DFT results

trigonal Cu3 Ni1 Si2 Sr2 (space group P3m1, No. 156), (11-20) surface, 4.1 Å thick by HSE06 hybrid DFT => N(E) within ~0.2 eV of EF 0.430 states/eV per atom
orthorhombic Ga1 Rh3 (space group Pmmn, No. 59) by r²SCAN+SOC => N(E) within ~0.2 eV of EF 0.838 states/eV per atom
Ag1 Cu1 La1 Y1, (110) thin film, ~8 Å thick, outermost Ag replaced by Au by DFT (PBEsol) => N(E) within ~0.2 eV of EF 0.905 states/eV per atom
tetragonal As1 Ge1 Ru2 Sr1 (space group I4mm, No. 107) by MS-PBEl => N(E) within ~0.2 eV of EF 0.498 states/eV per atom
hexagonal Bi1 Ca1 Cu1 (space group P63mc, No. 186) by DFT (PBEsol) => N(E) within ~0.2 eV of EF 0.073 states/eV per atom, VRH shear modulus G 34.76 GPa, polycrystalline Young's modulus (Hill) 85.89 GPa, C11 114.3 GPa, C12 45.05 GPa, C13 33.80 GPa
orthorhombic Hf1 Ru1 Si1 (space group Pnma, No. 62), (100) surface, 12.7 Å thick by HSE06 hybrid DFT => N(E) within ~0.2 eV of EF 0.433 states/eV per atom
Sc2Ti2Sn2O (space group I4/mmm), (100) surface, 6.2 Å film by HSE06 hybrid DFT => N(E) within ~0.2 eV of EF 0.756 states/eV per atom
InSn2 (space group I4/mmm), (001) surface, 14.7 Å film by TM (remark: doubtful: the cell isn't fully relaxed) => N(E) within ~0.2 eV of EF 0.594 states/eV per atom
orthorhombic Ga1 Mg1 Sc1 (space group Pnma, No. 62), (100) surface, 13.0 Å thick by r2SCAN meta-GGA => N(E) within ~0.2 eV of EF 0.476 states/eV per atom
Fe4ZnGa (space group C2/m) by r²SCAN+SOC => N(E) within ~0.2 eV of EF 0.332 states/eV per atom, maximum spin magnetic moment on a single atom 2.540 μB, largest orbital moment magnitude on any atom 0.044 μB
tetragonal Au4 Ru1 Sc5 (space group P4/mmm, No. 123) by r²SCAN+SOC => N(E) within ~0.2 eV of EF 0.538 states/eV per atom
trigonal discandium carbide (space group P-3m1, No. 164), (11-20) surface, 11.5 Å thick by r2SCAN meta-GGA => N(E) within ~0.2 eV of EF 0.746 states/eV per atom
orthorhombic Fe3 Mn1 Pd1 Pt1 (space group Pmm2, No. 25), (110) surface, 8.5 Å thick by r²SCAN+rVV10 => N(E) within ~0.2 eV of EF 0.564 states/eV per atom, degree of spin polarisation around EF -48.52 %, maximum spin magnetic moment on a single atom 4.105 μB
BaMn3As3 (space group P63/m), (10-10) surface, 15.0 Å film by r2SCAN meta-GGA => N(E) within ~0.2 eV of EF 0.485 states/eV per atom, degree of spin polarisation around EF 12.30 %, maximum spin magnetic moment on a single atom 3.984 μB
monoclinic Mn1 Ti4 Zr1 (space group C2/m, No. 12) by HSE06 hybrid DFT => N(E) within ~0.2 eV of EF 0.486 states/eV per atom
tetragonal Fe5 Pd4 Pt1 (space group P4/mmm, No. 123) by DFT (PBEsol) => N(E) within ~0.2 eV of EF 0.637 states/eV per atom, degree of spin polarisation around EF -52.74 %, VRH shear modulus G 95.91 GPa, polycrystalline Young's modulus (Hill) 248.5 GPa, C11 374.4 GPa, C12 80.69 GPa
rhombohedral Ir2 Ni1 Pd1 (space group R-3m, No. 166) by SOGGA => N(E) within ~0.2 eV of EF 1.370 states/eV per atom, ⟨vF⟩ 3.545 10⁵ m/s
Co8Cu (space group I4/mmm), (001) surface, 7.0 Å film by DFT (PBEsol) => N(E) within ~0.2 eV of EF 1.143 states/eV per atom, degree of spin polarisation around EF -71.64 %, maximum spin magnetic moment on a single atom 1.837 μB
hexagonal Al3 Pd1 Si2 Y3 (space group P-62m, No. 189), (10-10) surface, 5.9 Å thick by r2SCAN meta-GGA => N(E) within ~0.2 eV of EF 0.326 states/eV per atom
La1 Ni2 Zn5, (010) thin film, around 7 Å in thickness, indices relative to the ordered structure's axes, outermost Zn exchanged for Cd by r2SCAN meta-GGA (remark: doubtful) => N(E) within ~0.2 eV of EF 0.581 states/eV per atom
tetragonal C4 Mo3 Ta3 (space group P4mm, No. 99) by SG4 => N(E) within ~0.2 eV of EF 0.511 states/eV per atom
monoclinic Ge2 Ir1 Ti2 (space group C2/m, No. 12), (001) surface, 8.4 Å thick by HSE06 hybrid DFT => N(E) within ~0.2 eV of EF 0.346 states/eV per atom
orthorhombic In2 Ni1 Sc2 Sn4 (space group Cmmm, No. 65) by DFT-LDA => N(E) within ~0.2 eV of EF 0.543 states/eV per atom
FeSi-type PdAl by r2SCAN meta-GGA (remark: doubtful) => N(E) within ~0.2 eV of EF 0.238 states/eV per atom
orthorhombic Ba1 In4 Zn1 (space group Cmcm, No. 63), (110) surface, 13.5 Å thick by DFT-LDA => N(E) within ~0.2 eV of EF 0.402 states/eV per atom
BaSrPd2P2 (space group P-3m1) by HISS => N(E) within ~0.2 eV of EF 0.227 states/eV per atom
Mn2Rh3Sb (space group P-3m1), (10-10) surface, 11.3 Å film by HSEsol => N(E) within ~0.2 eV of EF 0.283 states/eV per atom, degree of spin polarisation around EF -5.72 %, maximum spin magnetic moment on a single atom 4.420 μB
tetragonal Ag1 Pt4 (space group I4/m, No. 87) by r²SCAN+rVV10 => N(E) within ~0.2 eV of EF 1.142 states/eV per atom
hexagonal As1 B2 Nb4 Sn1 (space group P-6m2, No. 187) by SOGGA => N(E) within ~0.2 eV of EF 0.405 states/eV per atom
L21 PrAu2In, (110) surface, 5.0 Å thick by DFT (PBEsol) => N(E) within ~0.2 eV of EF 2.165 states/eV per atom, degree of spin polarisation around EF 78.43 %, maximum spin magnetic moment on a single atom 2.137 μB
tetragonal Cu2 Si2 Sr1 (space group I4/mmm, No. 139), (100) surface, 4.1 Å thick by r²SCAN+D3(BJ)-ATM+SOC => N(E) within ~0.2 eV of EF 0.599 states/eV per atom
hexagonal Ni3 Rh1 (space group P63/mmc, No. 194), (0001) surface, 6.1 Å thick by r2SCAN meta-GGA => N(E) within ~0.2 eV of EF 1.273 states/eV per atom, degree of spin polarisation around EF -67.32 %, maximum spin magnetic moment on a single atom 1.010 μB